Simulation summary

compound; symmetry; functional; remark; enthalpy of formation [eV/atom]; observed
potassium acid fluoride; I4/mcm, No. 140; SevenNet-0 (machine-learned potential); -; -2.3; formation enthalpy = -928 kJ/mol, or -2.4 eV/atom (tetragonal)
KNaTeO3; P3; MS2; doubtful: it includes the strain energy of another functional's geometry; -1.6; -
In₅Ga₃Al₂Sb₁₀; Pm, No. 6; GGA-PBE; -; -0.1; -
SiGeO₄; C222₁, No. 20; revPBE; doubtful: it includes the strain energy of another functional's geometry; -1.8; -
LaCuPt₄; Cmmm, No. 65; GGA-PBEsol; -; -0.7; -
α-disodium disulfide; -; GGA-PBE; -; -1.0; formation enthalpy = -94.9 kcal/mol for Na2S2, or -1.03 eV/atom (298 K)
LaYTaNbO₈; C2, No. 5; LDA; -; -3.6; -
Hf₃C₂N; Immm, No. 71; LDA; doubtful: it includes the strain energy of another functional's geometry; -1.6; -
Sc₃AlO₆; R3, No. 146; r²SCAN+rVV10; doubtful: it includes the strain energy of another functional's geometry; -3.7; -
In₂GaP₂As; Imm2, No. 44; LDA; -; -0.3; -
Ag₁₂Sn₃Sb; Pmm2, No. 25; r²SCAN; -; 0.0; -
Zr₄AuP; P4/mcc, No. 124; PET-OMAD-S (machine-learned potential); -; -0.8; -